First-principles data

crystal  symmetry  system  functional  remark  result
β-silicon nitride  -  S-on-N substitution, minimum-energy configuration at every charge state  DFT (r2SCAN)  not checked against measurements  min eig(P_ij), elastic dipole tensor, q = -3, E_F − E_VBM = 0 (positive for expansion) -8.8 eV; middle eigenvalue of the elastic dipole tensor, charge state -3, E_F at the valence band maximum (positive for lattice expansion) 0.8 eV; P_1 in the -3 charge state for E_F = E_v (elastic dipole principal values ordered P_1 ≥ P_2 ≥ P_3, positive for dilatation of the crystal) 24.0 eV
bixbyite yttria  -  vacancy–Si complex (Vac_Y–Si_Y), minimum-energy geometry along the jump path  DFT (r2SCAN)  a rival form or path lies close; not checked against measurements  min eig(P_ij), elastic dipole tensor, q = -2, E_F − E_VBM = 0 (positive for expansion) -12.7 eV; middle eigenvalue of the elastic dipole tensor, charge state -2, E_F at the valence band maximum (positive for lattice expansion) 1.7 eV; P_1 in the -2 charge state for E_F = E_v (elastic dipole principal values ordered P_1 ≥ P_2 ≥ P_3, positive for dilatation of the crystal) 15.3 eV
wurtzite AlN  P63mc  W on Al's site, in its lowest form at each charge  hybrid DFT (HSE06)  not checked against measurements  min eig(P_ij), elastic dipole tensor, q = +1, E_F − E_VBM = 0 (positive for expansion) 6.7 eV; middle eigenvalue of the elastic dipole tensor, charge state +1, E_F at the valence band maximum (positive for lattice expansion) 6.7 eV; P_1 in the +1 charge state for E_F = E_v (elastic dipole principal values ordered P_1 ≥ P_2 ≥ P_3, positive for dilatation of the crystal) 7.4 eV
zinc-blende SiGe  F4̄3m  Y-on-Si substitution, alloy with ordered site occupancies, energetically preferred defect structure taken separately for each charge  DFT (r2SCAN)  not checked against measurements  lowest principal elastic dipole moment at charge 0 (positive sign: defect expands the lattice) 9.1 eV; middle principal value of the elastic dipole tensor P_ij at q = 0 (positive = expands the crystal) 9.4 eV; largest principal value of the elastic dipole tensor in charge state 0 (positive for lattice expansion) 9.4 eV
C54 titanium disilicide  Fddd  Sn-on-Ti substitution  RPBE  not checked against measurements  lowest principal value of the force dipole tensor (positive when it dilates the crystal) 5.8 eV; intermediate principal elastic dipole component (sign convention: positive = expansive) 10.1 eV; largest principal value of the elastic dipole tensor (positive for lattice expansion) 15.0 eV
α-aluminum oxide  R3̄c  vacancy–vacancy complex (Vac_O–Vac_Al), minimum-energy configuration at every charge state  DFT (r2SCAN)  not checked against measurements  min eig(P_ij), elastic dipole tensor, q = -1, E_F − E_VBM = 0 (positive for expansion) 1.7 eV; middle eigenvalue of the elastic dipole tensor, charge state -1, E_F at the valence band maximum (positive for lattice expansion) 5.4 eV; P_1 in the -1 charge state for E_F = E_v (elastic dipole principal values ordered P_1 ≥ P_2 ≥ P_3, positive for dilatation of the crystal) 13.3 eV
cubic diamond (carbon)  -  O–Ge complex (O_C–Ge_C), minimum-energy configuration at every charge state  DFT (r2SCAN)  -  lowest principal elastic dipole moment at charge 0 (positive sign: defect expands the lattice) 10.3 eV; middle principal value of the elastic dipole tensor P_ij at q = 0 (positive = expands the crystal) 32.8 eV; largest principal value of the elastic dipole tensor in charge state 0 (positive for lattice expansion) 64.0 eV
diamond cubic silicon  -  Zn–Ga complex (Zn_Si–Ga_Si), minimum-energy configuration at every charge state  DFT (r2SCAN)  -  min eig(P_ij), elastic dipole tensor, q = -1, E_F − E_VBM = 0 (positive for expansion) -4.7 eV; middle eigenvalue of the elastic dipole tensor, charge state -1, E_F at the valence band maximum (positive for lattice expansion) 8.2 eV; P_1 in the -1 charge state for E_F = E_v (elastic dipole principal values ordered P_1 ≥ P_2 ≥ P_3, positive for dilatation of the crystal) 8.2 eV
HZO (HfZrO₄)  Pc  H–Ti complex (Hᵢ–Ti_Hf), alloy with ordered site occupancies, energetically preferred defect structure taken separately for each charge  hybrid DFT (HSE06)  not checked against measurements  min eig(P_ij), elastic dipole tensor, q = +1, E_F − E_VBM = 0 (positive for expansion) -8.2 eV; middle eigenvalue of the elastic dipole tensor, charge state +1, E_F at the valence band maximum (positive for lattice expansion) -4.5 eV; P_1 in the +1 charge state for E_F = E_v (elastic dipole principal values ordered P_1 ≥ P_2 ≥ P_3, positive for dilatation of the crystal) -1.3 eV
cubic indium(III) oxide  -  H–F complex (Hᵢ–Fᵢ), minimum-energy configuration at every charge state  hybrid DFT (HSE06)  the supercell may bias an open shell's anisotropy; not checked against measurements  min eig(P_ij), elastic dipole tensor, q = +1, E_F − E_VBM = 0 (positive for expansion) 5.7 eV; middle eigenvalue of the elastic dipole tensor, charge state +1, E_F at the valence band maximum (positive for lattice expansion) 13.3 eV; P_1 in the +1 charge state for E_F = E_v (elastic dipole principal values ordered P_1 ≥ P_2 ≥ P_3, positive for dilatation of the crystal) 15.5 eV
α-gallium(III) nitride  -  vacancy–As complex (Vac_N–As_N), minimum-energy configuration at every charge state  hybrid DFT (HSE06)  not checked against measurements  min eig(P_ij), elastic dipole tensor, q = -1, E_F − E_VBM = 0 (positive for expansion) 8.6 eV; middle eigenvalue of the elastic dipole tensor, charge state -1, E_F at the valence band maximum (positive for lattice expansion) 15.5 eV; P_1 in the -1 charge state for E_F = E_v (elastic dipole principal values ordered P_1 ≥ P_2 ≥ P_3, positive for dilatation of the crystal) 33.6 eV
zirconium orthosilicate (ZrSiO₄)  I4₁/amd  H–H complex (Hᵢ–Hᵢ), minimum-energy configuration at every charge state  DD-r2SCAN  the pair may not be bound; not checked against measurements  min eig(P_ij), elastic dipole tensor, q = +2, E_F − E_VBM = 0 (positive for expansion) 4.1 eV; middle eigenvalue of the elastic dipole tensor, charge state +2, E_F at the valence band maximum (positive for lattice expansion) 6.5 eV; P_1 in the +2 charge state for E_F = E_v (elastic dipole principal values ordered P_1 ≥ P_2 ≥ P_3, positive for dilatation of the crystal) 7.3 eV
3C-SiC  F-43m  interstitial Ge, in the lowest form on its migration path  DFT-PBEsol  not checked against measurements  min eig(P_ij), elastic dipole tensor, q = +4, E_F − E_VBM = 0 (positive for expansion) 17.4 eV; middle eigenvalue of the elastic dipole tensor, charge state +4, E_F at the valence band maximum (positive for lattice expansion) 18.4 eV; P_1 in the +4 charge state for E_F = E_v (elastic dipole principal values ordered P_1 ≥ P_2 ≥ P_3, positive for dilatation of the crystal) 18.8 eV
rutile stannic oxide  -  F–Al complex (F_O–Al_Sn), minimum-energy configuration at every charge state  hybrid DFT (HSE06)  not checked against measurements  lowest principal elastic dipole moment at charge 0 (positive sign: defect expands the lattice) -15.8 eV; middle principal value of the elastic dipole tensor P_ij at q = 0 (positive = expands the crystal) -12.8 eV; largest principal value of the elastic dipole tensor in charge state 0 (positive for lattice expansion) 0.2 eV
zinc-blende GaP  F-43m  O on P's site next to a vacancy of Ga, in its lowest form at each charge  DFT (r2SCAN)  not checked against measurements  min eig(P_ij), elastic dipole tensor, q = -1, E_F − E_VBM = 0 (positive for expansion) -19.5 eV; middle eigenvalue of the elastic dipole tensor, charge state -1, E_F at the valence band maximum (positive for lattice expansion) -13.6 eV; P_1 in the -1 charge state for E_F = E_v (elastic dipole principal values ordered P_1 ≥ P_2 ≥ P_3, positive for dilatation of the crystal) -5.0 eV
IGZO (InGaZnO₄)  P2/m  Zn antisite on the Ga site, cation-ordered structure, lowest-energy configuration for each charge state  HSEsol  the supercell may bias an open shell's anisotropy; not checked against measurements  min eig(P_ij), elastic dipole tensor, q = +1, E_F − E_VBM = 0 (positive for expansion) 0.7 eV; middle eigenvalue of the elastic dipole tensor, charge state +1, E_F at the valence band maximum (positive for lattice expansion) 3.0 eV; P_1 in the +1 charge state for E_F = E_v (elastic dipole principal values ordered P_1 ≥ P_2 ≥ P_3, positive for dilatation of the crystal) 3.7 eV
zinc-blende indium(III) phosphide  F4̄3m  H–vacancy complex (Hᵢ–Vac_P), minimum-energy configuration at every charge state  DD-r2SCAN  -  min eig(P_ij), elastic dipole tensor, q = +2, E_F − E_VBM = 0 (positive for expansion) 4.7 eV; middle eigenvalue of the elastic dipole tensor, charge state +2, E_F at the valence band maximum (positive for lattice expansion) 5.9 eV; P_1 in the +2 charge state for E_F = E_v (elastic dipole principal values ordered P_1 ≥ P_2 ≥ P_3, positive for dilatation of the crystal) 5.9 eV
boron nitride (BN)  F4̄3m  C-on-B substitution, minimum-energy configuration at every charge state  DD-r2SCAN  not checked against measurements  min eig(P_ij), elastic dipole tensor, q = -1, E_F − E_VBM = 0 (positive for expansion) -0.5 eV; middle eigenvalue of the elastic dipole tensor, charge state -1, E_F at the valence band maximum (positive for lattice expansion) 7.0 eV; P_1 in the -1 charge state for E_F = E_v (elastic dipole principal values ordered P_1 ≥ P_2 ≥ P_3, positive for dilatation of the crystal) 20.7 eV
polar orthorhombic hafnia  Pca2₁  vacancy–N complex (Vac_O–N_O), minimum-energy configuration at every charge state  hybrid DFT (HSE06)  not checked against measurements  min eig(P_ij), elastic dipole tensor, q = +1, E_F − E_VBM = 0 (positive for expansion) -5.4 eV; middle eigenvalue of the elastic dipole tensor, charge state +1, E_F at the valence band maximum (positive for lattice expansion) 3.4 eV; P_1 in the +1 charge state for E_F = E_v (elastic dipole principal values ordered P_1 ≥ P_2 ≥ P_3, positive for dilatation of the crystal) 7.1 eV
rutile germania  P4₂/mnm  vacancy–Ti complex (Vac_Ge–Ti_Ge), minimum-energy geometry along the jump path  DFT (r2SCAN)  a rival form or path lies close; not checked against measurements  min eig(P_ij), elastic dipole tensor, q = -4, E_F − E_VBM = 0 (positive for expansion) 12.7 eV; middle eigenvalue of the elastic dipole tensor, charge state -4, E_F at the valence band maximum (positive for lattice expansion) 21.4 eV; P_1 in the -4 charge state for E_F = E_v (elastic dipole principal values ordered P_1 ≥ P_2 ≥ P_3, positive for dilatation of the crystal) 25.6 eV
baddeleyite (zirconium dioxide)  -  W-on-Zr substitution, minimum-energy configuration at every charge state  DFT (r2SCAN)  the supercell may bias an open shell's anisotropy; not checked against measurements  lowest principal elastic dipole moment at charge 0 (positive sign: defect expands the lattice) -5.9 eV; middle principal value of the elastic dipole tensor P_ij at q = 0 (positive = expands the crystal) -5.4 eV; largest principal value of the elastic dipole tensor in charge state 0 (positive for lattice expansion) -2.3 eV
wurtzite zinc(II) oxide  P6₃mc  O self-interstitial, minimum-energy configuration at every charge state  HSEsol  not checked against measurements  lowest principal elastic dipole moment at charge 0 (positive sign: defect expands the lattice) 9.2 eV; middle principal value of the elastic dipole tensor P_ij at q = 0 (positive = expands the crystal) 9.4 eV; largest principal value of the elastic dipole tensor in charge state 0 (positive for lattice expansion) 12.8 eV
ZB gallium(III) arsenide  -  Ti-on-Ga substitution, minimum-energy configuration at every charge state  hybrid DFT (HSE06)  -  lowest principal elastic dipole moment at charge 0 (positive sign: defect expands the lattice) 2.2 eV; middle principal value of the elastic dipole tensor P_ij at q = 0 (positive = expands the crystal) 2.2 eV; largest principal value of the elastic dipole tensor in charge state 0 (positive for lattice expansion) 3.7 eV
bromellite (beryllia)  -  vacant Be site, minimum-energy configuration at every charge state  HSEsol  not checked against measurements  lowest principal elastic dipole moment at charge 0 (positive sign: defect expands the lattice) 1.4 eV; middle principal value of the elastic dipole tensor P_ij at q = 0 (positive = expands the crystal) 2.3 eV; largest principal value of the elastic dipole tensor in charge state 0 (positive for lattice expansion) 6.5 eV